CoPd6Au (P4/mmm, tetragonal) by r²SCAN → unscreened Drude plasma energy 5.61 eV, lowest principal unscreened plasma frequency 5.26 eV, LSPR quality factor −ε′/ε″ (λ = 633 nm) 0.69, total solar absorptance of an opaque surface 29 %, VLT (10 nm film) 22 %, hyperbolic window width 0.00 eV
Cu2Zn8Ga (C2/m, monoclinic) by r²SCAN → unscreened Drude plasma energy 6.42 eV, lowest principal unscreened plasma frequency 6.18 eV, first (lowest) plasmon energy 12.89 eV, LSPR quality factor −ε′/ε″ (λ = 633 nm) 0.51, total solar absorptance of an opaque surface 24 %, VLT (10 nm film) 9 %
Y4RuPd3 (P4/mmm) by r²SCAN → unscreened Drude plasma energy 5.01 eV, lowest principal unscreened plasma frequency 4.67 eV, first (lowest) plasmon energy 11.35 eV, LSPR quality factor −ε′/ε″ (λ = 633 nm) 0.45, total solar absorptance of an opaque surface 39 %, VLT (10 nm film) 39 %
Mg3Ga3Sn (Cmmm, orthorhombic) by r²SCAN → unscreened Drude plasma energy 5.28 eV, lowest principal unscreened plasma frequency 4.57 eV, first (lowest) plasmon energy 13.08 eV, LSPR quality factor −ε′/ε″ (λ = 633 nm) 1.5, total solar absorptance of an opaque surface 20 %, VLT (10 nm film) 21 %